{"compound": "film of Fm-3m SrF2 (110) on R3m MoS2 (0001), fit 2", "method": "r2SCAN+rVV10", "work of interfacial separation [J/m²]": 0.303, "minimum distance across the interface d_min [angstrom]": 3.14, "interface dipole potential step ΔV [eV]": -0.312}
{"compound": "film of Fm-3m LiF (100) on F-43m CdTe (100)", "method": "r2SCAN+rVV10", "work of interfacial separation [J/m²]": 0.256, "minimum distance across the interface d_min [angstrom]": 2.50, "interface dipole potential step ΔV [eV]": -1.02}